Cu2Al3 (space group P-3m1), interstitial O next to a vacancy of Al, vacancy on the 2d Al site by LAK + defect scattering theory (remark: not checked against measurements; only metastable, as the same atoms are lower as a pair) -> direction-averaged residual resistivity per atomic percent in the dilute limit 32.7 μΩ cm per at.%
hexagonal IrAl3 (space group P63/mmc), rearranged defect that began as C on Al's site, begun on the 4f Al site by LAK + defect scattering theory (remark: not checked against measurements; the lattice has imaginary phonons in one or more functionals; may not be converged with the cell's size; a host atom left its site as it relaxed; may depend on the cell's size; another form has nearly the same energy) -> direction-averaged residual resistivity per atomic percent in the dilute limit 122 μΩ cm per at.%